Formula; Symmetry; Theory; Im ε_inter at ħω = 0.5 eV; Im ε_inter at ħω = 0.75 eV; Im ε_inter at ħω = 1 eV; Im ε_inter at ħω = 1.25 eV; Im ε_inter at ħω = 1.5 eV; Im ε_inter at ħω = 2 eV
Ag6SnBi; P-6m2; r2SCAN; 74; 60; 57; 50; 28; 16